First-principles data

pyridine adsorbed on aminated monoclinic HfO2(001), with 3.8 bridging NH2 and 3.8 bridging OH per nm², intact molecule, surface coverage 0.95 nm^-2 by r2SCAN+rVV10 (remark: the surface is metastable, as it has a lower form) → length of the shortest adsorbate-to-surface N-Hf bond 2.64 Å